Computed values

Au5Eu (space group P6/mmm) by DFT (r2SCAN) -> elastic shear modulus 28 GPa, Young's modulus 76 GPa
I6BrCl (space group P1) by HSE06+D3 -> E_f -0.03 eV/atom
CdBaAsF (space group P4/nmm) by DFT (r2SCAN) -> magnetic moment 0.00 μ_B/atom
MnLiBO3 (space group P-1) by r2SCAN+U -> largest atomic magnetic moment 4.14 Bohr magnetons, magnetization 0.00 T, energy advantage of parallel spin alignment over the best alternative arrangement -6 meV per magnetic atom
GaFeLi2O4 (space group Pmn21) by DFT (r2SCAN) -> E_f -2.04 eV/atom
Mo2CrRbO8 (space group P-3m1) by DFT (r2SCAN) -> crystallographic density Dx 3.68 g/cm3, E_hull (compound itself excluded from the hull) -23 meV per atom, crystal binding energy relative to isolated atoms 5.44 eV/atom
phosphammite (N2H9PO4) by r2SCAN+rVV10 -> E_f -1.10 eV/atom [observed: formation enthalpy -376.12 kcal/mol, or -1.0194 eV/atom (298 K)]
HgCs2SiF6 (space group Fm-3m) by r2SCAN, under hydrostatic pressure -> B (hydrostatic compression) 22 GPa